First-principles data

We ran r2SCAN+U shifted to the HSE06 gap on MnAl2TeO8 in Cmmm, #65 and found that its na(589 nm) is 2.24, its refractive index nb at 589 nm is 2.03 and its refractive index for 589 nm light polarised parallel to the c-axis is 2.21.